Computed values

Q: What does PBE0-D3(BJ)//ωB97X-D3(BJ) give for gas-phase negative ion formation via e⁻ + AsHF$_{2}$ → AsHF⁻ + F (remark: not checked against measurements)?
A: The thermochemical reaction threshold ΔE(0 K) is 3.34 eV.

Task: estimate the B2GP-PLYP-D3(BJ)//ωB97X-D3(BJ) result for the gas-phase dissociative ionization e⁻ + BCl2(AsH3) → BCl2⁺ + AsH3 + 2 e⁻ (remark: not checked against measurements).
Answer: thermochemical reaction threshold ΔE(0 K) 7.73 eV

Q: What does CCSD(T)//ωB97X-D3(BJ) give for the gas-phase ion-pair formation e⁻ + YH(OMe)2 → Y(OMe)2⁺ + H⁻ + e⁻ (remark: not checked against measurements)?
A: The thermochemical reaction threshold ΔE(0 K) is 7.71 eV.

Task: estimate the ωB97M-V//ωB97X-D3(BJ) result for the gas-phase ion-pair dissociation e⁻ + GeH$_{2}$Cl$_{2}$ → GeHCl$_{2}$⁺ + H⁻ + e⁻ (remark: not checked against measurements).
Answer: thermochemical reaction threshold ΔE(0 K) 10.78 eV

Q: What does r²SCAN-D4//ωB97X-D3(BJ) give for the gas-phase dissociative electron attachment e⁻ + PtBr(CO)2 → Pt(CO)2⁻ + Br (remark: not checked against measurements)?
A: The thermochemical reaction threshold ΔE(0 K) is 0.68 eV.

Q: What does CCSD(T)//ωB97X-D3(BJ) give for the gas-phase dissociative electron attachment e⁻ + AlMe2I → AlMe2⁻ + I (remark: not checked against measurements)?
A: The thermochemical reaction threshold ΔE(0 K) is 2.75 eV.

Task: estimate the CCSD(T)//ωB97X-D3(BJ) result for the gas-phase dissociative electron attachment e⁻ + AlMe2(NCO) → AlMe2⁻ + NCO (remark: not checked against measurements).
Answer: thermochemical reaction threshold ΔE(0 K) 4.52 eV

Task: estimate the ωB97M-V//ωB97X-D3(BJ) result for the gas-phase dissociative ionization e⁻ + ZrCl3(OiPr) → ZrCl2(OiPr)⁺ + Cl + 2 e⁻ (remark: not checked against measurements).
Answer: thermochemical reaction threshold ΔE(0 K) 12.00 eV